DFT results

When a Ga vacancy with added H near the interface of amorphous SiO2 on amorphous InGaZnO4 (model 2) (depth in a-InGaZnO4 = 2.4 Å, relative to interface 1) is calculated with HISS (remark: one site in one model; shallow levels aren't counted; the defect moves or rebonds away from this site; includes a wider rearrangement of the stack), the stable defect charge at EF − EV = 0, with EV that of a-InGaZnO4 is 2 e and the equilibrium charge state at EF = EC in a-InGaZnO4 is -2 e.
When oxygen-vacancy–sulfur complex near the interface of an amorphous Al2O3 film on amorphous InGaZnO4 (depth in a-InGaZnO4 = 6.4 Å, relative to interface 1) is calculated with HISS (remark: one site in one model; shallow levels aren't counted; its depth differs with its charge), the stable defect charge at EF − EV = 0, with EV that of a-InGaZnO4 is 3 e and the equilibrium charge state at EF = EC in a-InGaZnO4 is 0.00 e.